First-principles data

crystal & symmetry & case & method & remark & result \\
\hline
AlGaPBi & Cc & - & PBEsol+D3(BJ) & doubtful: it includes the strain energy of another functional's geometry & enthalpy of formation -0.10 eV per atom \\
MoW2VSi8 & Cmmm & - & optB86b-vdW & - & enthalpy of formation -0.38 eV per atom \\
CdScRbF6 & P312 & - & PBEsol & without LO-TO splitting & highest Γ-point phonon frequency 473 cm-1 \\
Zn2Hg2CdO5 & R3m & - & r2SCAN & - & atomic volume 14.7 Å³/atom \\
NbCo & P4/mmm & - & SOGGA & - & density of electronic states g(E) within roughly 0.4 eV on either side of the Fermi level 1.097 states/eV per atom \\
Ga3Co2Ru & P4/mmm & - & r2SCAN & - & enthalpy of formation -0.23 eV per atom \\
ZnCd3Ca2O6 & C2 & - & HSE06 & - & enthalpy of formation -1.65 eV per atom \\
Ag2CaAs2 & P-3m1 & - & PBEsol & - & enthalpy of formation -0.33 eV per atom \\
CuRu2Sc3 & Cmmm & - & PBEsol & - & density of electronic states g(E) within roughly 0.2 eV on either side of the Fermi level 0.436 states/eV per atom; G_VRH 59.52 GPa; Young's modulus (Voigt–Reuss–Hill average) 155.9 GPa; orientationally averaged unscreened plasma frequency 4.330 eV; ρ0λ averaged over transport directions 13.90 10⁻¹⁶ Ω m²; Poisson's ratio νH in the Hill approximation 0.309 \\
δ-tungsten mononitride & P-6m2 & - & HISS & - & density of electronic states g(E) within roughly 0.2 eV on either side of the Fermi level 0.419 states/eV per atom; average Fermi velocity 8.606 10⁵ m/s \\
Au2MgCa & P4/mmm & under +1.2% shear between [100] and [001] & r2SCAN & without LO-TO splitting & highest Γ-point phonon frequency 242 cm-1 \\
Be3Hg4Se2Te5 & R3m & - & r2SCAN & - & crystallographic density Dx 6.855 g/cm^3; mean nearest-neighbour distance 2.524 Å; unit cell dimension a 4.266 Å; lattice parameter c 74.94 Å; average distance from the Be site to its 4 nearest neighbors 2.505 Å \\
Ga4InRhY & P4/mmm & - & HSE06 & - & calculated band gap 0.00 eV \\
AsCl2Br & P1 & - & rVV10 & doubtful: it relaxed to a cell whose proportions differ from the given one's by over 8% & incompressibility 10 GPa \\
PbCa2Br6 & C2/m & - & LDA & - & average electron effective mass 0.77 m_0 \\
Ba2C2Te & C2/m & - & r2SCAN+D3(BJ)-ATM & - & enthalpy of formation -0.93 eV per atom \\